Calculations on a sheet of AlSCl (P3m1) (1 layer) with HSE06+D3 yield a mean distance to the nearest neighbour of 2.144 Å, a height between the outermost atoms of 3.040 Å and a lattice constant a of 3.623 Å.